In2Ga3AlSb5As (space group Cm) / r2SCAN+D4 (remark: doubtful: it includes the strain energy of another functional's geometry) / energy of mixing from In2Ga3AlAs6 and In2Ga3AlSb6 in the Cm structure: 17.10 meV/atom